{"compound": "TiZnAl", "space_group": "P-6m2", "method": "r2SCAN", "density ρ [g/cm³]": 5.064, "nearest-neighbor distance averaged over all atoms [Å]": 2.589, "a-axis lattice constant [Å]": 4.249, "lattice constant c [Å]": 2.941, "average of the 3 shortest interatomic distances from the Al site [Å]": 2.453}
{"compound": "BaAlGaSn2", "space_group": "I-4m2, no. 119", "method": "SCAN+rVV10", "calculated band-gap energy [eV]": 0.00}
{"compound": "CaLaNi2Si4", "space_group": "Amm2, no. 38", "system": "(100) biaxial strain, ε = +1%", "method": "SevenNet-l3i5 (machine-learned potential)", "total energy per atom referenced to zero strain [meV atom⁻¹]": 1.677, "mean biaxial stress (tension positive) [GPa]": 1.508}
{"compound": "Zr2MgAl", "space_group": "Cmmm, no. 65", "method": "HSE06", "calculated band-gap energy [eV]": 0.00}
{"compound": "BaSrNCl", "space_group": "R3m", "method": "HSE06", "formation energy [eV atom⁻¹]": -1.45}
{"compound": "Ti3Cu", "space_group": "Immm, no. 71", "method": "PET-OMat-S (machine-learned potential)", "bulk modulus B0 [GPa]": 106}
{"compound": "Na2YAgI2Br4", "space_group": "P1, no. 1", "method": "PBEsol", "conduction-band effective mass [m0]": 0.94}
{"compound": "PoCl", "space_group": "C2/m, no. 12", "system": "biaxially strained by +2.25% in the (001) plane, cell otherwise fixed", "method": "HSE06+D3(BJ)", "calculated band-gap energy [eV]": 0.98}
{"compound": "Fe6IrRh2Au3", "space_group": "C2/m, no. 12", "method": "MS-B86bl", "remark": "doubtful: it includes the strain energy of another functional's geometry", "alloy formation enthalpy from the P4/mmm parent compounds Fe2RhAu and Fe2IrAu [meV atom⁻¹]": -4.068}
{"compound": "perovskite Ti3AlC", "method": "PBEsol+DMFT", "highest long-lived on-site d-electron moment in the paramagnetic (PM) phase [μ_B]": 0.119, "max. instantaneous d moment [μ_B]": 1.602, "effective mass enhancement": 1.180}
{"compound": "Fr2AgBiBr3Cl3", "space_group": "Fmm2, no. 42", "method": "PET-MAD-S 1.6 (machine-learned potential)", "G_VRH [GPa]": 10.29, "aggregate Young's modulus Y (VRH) [GPa]": 27.41, "Γ-point frequency of the computational cell's topmost phonon branch [1/cm]": 236.5, "Poisson's ratio νH in the Hill approximation": 0.332, "longitudinal acoustic velocity (polycrystalline average) [km/s]": 2.747, "aggregate shear-wave velocity VS [km/s]": 1.377}
{"compound": "ordered Mg0.25Cd0.75S", "space_group": "P3m1, no. 156", "system": "+1.5% uniaxial strain parallel to [0001]", "method": "SCAN+rVV10", "mean atomic volume [Å^3/atom]": 24.5}
{"compound": "SrP3", "space_group": "C2/m, no. 12", "method": "PET-OMat-S (machine-learned potential)", "lowest optical-branch frequency at the BZ center (negative for an imaginary mode) [1/cm]": 74.56}
{"compound": "D022 TaAl3", "space_group": "I4/mmm", "system": "-1% biaxial strain in the (100) plane", "method": "EAM (force field)", "total energy per atom referenced to zero strain [meV atom⁻¹]": -0.818, "mean biaxial stress (tension positive) [GPa]": 0.837}
{"compound": "Ba3Y", "space_group": "Cmmm, no. 65", "method": "PBEsol", "density of electronic states g(E) within roughly 0.2 eV on either side of the Fermi level [states/eV per atom]": 1.217, "avg. Fermi velocity vF [10⁵ m/s]": 2.511, "polarization-averaged intraband plasma energy [eV]": 2.296, "orientationally averaged ρλ figure of merit [10⁻¹⁶ Ω m²]": 34.00}
{"compound": "ordered Mg0.5Zn0.5S0.5Se0.5", "space_group": "P6_3mc, no. 186", "method": "r2SCAN", "lowest optical-branch frequency at the BZ center (negative for an imaginary mode) [1/cm]": 38.59, "lattice thermal conductivity (κxx + κyy + κzz)/3 at 300 K [W/mK]": 14.94, "lattice thermal conductivity κ⊥ (normal to c) at 300 K [W/mK]": 17.14, "c-axis lattice thermal conductivity at 300 K [W/mK]": 10.52, "direction-averaged lattice contribution to the thermal conductivity at 300 K with every element isotopically pure [W/mK]": 15.67}
{"compound": "ordered Mg0.2Zn0.8S", "space_group": "I-4m2, no. 119", "method": "PET-MAD-S 1.6 (machine-learned potential)", "formation energy [eV atom⁻¹]": -1.15}
{"compound": "BaPt2Zn2", "space_group": "I4/mmm, no. 139", "system": "sheared by +2.25% between the [100] and [001] axes", "method": "PBEsol", "density of electronic states g(E) within roughly 0.2 eV on either side of the Fermi level [states/eV per atom]": 0.379, "total energy per atom referenced to zero strain [meV atom⁻¹]": 1.167, "shear component of the stress tensor [GPa]": 0.802}
{"compound": "ZnTe", "space_group": "P3m1", "method": "PBEsol", "lowest optical-branch frequency at the BZ center (negative for an imaginary mode) [1/cm]": 17.15}
{"compound": "CaRu2GeAs", "space_group": "I4mm, no. 107", "system": "(100) biaxial strain, ε = +1%", "method": "r2SCAN-L", "density of electronic states g(E) within roughly 0.2 eV on either side of the Fermi level [states/eV per atom]": 0.558, "total energy per atom referenced to zero strain [meV atom⁻¹]": 1.510, "mean biaxial stress (tension positive) [GPa]": 1.679}
{"compound": "KIrSe2", "space_group": "P-3m1", "method": "GAM", "remark": "doubtful", "direction-averaged optical dielectric constant": 9.942, "static refractive index n(0) averaged over directions": 3.153}
{"compound": "Hf2Ta2CN3", "space_group": "Pmmm, no. 47", "method": "r2SCAN", "density of electronic states g(E) within roughly 0.2 eV on either side of the Fermi level [states/eV per atom]": 0.322}
{"compound": "Sn4C3Ge", "space_group": "I-42m", "method": "PET-MAD-S 1.6 (machine-learned potential)", "remark": "without LO-TO splitting", "highest-frequency Γ mode without LO–TO splitting [1/cm]": 571}
{"compound": "KBaAs", "space_group": "F-43m, no. 216", "method": "DD-r2SCANH", "calculated band-gap energy [eV]": 1.96}